Computed values

r2SCAN on r2SCAN+rVV10 geometries gives a substrate-free ZrO₂ film 8 cation layers thick, cut parallel to the (100) plane of the tetragonal P42/nmc crystal (indexed on a 3.6 × 3.6 × 5.2 Å cell, with 5 H2O taken up on each face per 37 Å² cell) (remark: not checked against measurements; it may have no barrier to the lower form; only metastable) an energy relative to the bulk monoclinic (P21/c) phase and free H2O at 0 K of -138.1 meV per cation.

PBEsol on r2SCAN+rVV10 geometries gives a freestanding polar orthorhombic (Pmn2_1) HfO₂ (100) slab with 8 cation layers (indexed on a 3.4 × 5.1 × 3.8 Å cell, with 3 H2O taken up on each face per 39 Å² cell) (remark: not checked against measurements) an energy relative to the bulk monoclinic (P21/c) phase and free H2O at 0 K of 71.4 meV per cation and an energy of the crystal that it was cut from relative to the bulk monoclinic (P21/c) phase of 115.1 meV per cation.